PBEsol on r²SCAN+rVV10 geometries gives an unsupported 8-cation-layer (011) slab cleaved from ferroelectric o-HfO2 (Pca21) (1 by 2 cell, polar axis c, positive face gains 3 F⁻ and negative face has as many O swapped out for F per 74 Å² cell) (remark: not checked against measurements) a bulk energy of the parent phase with respect to monoclinic P21/c bulk of 60.0 meV per cation.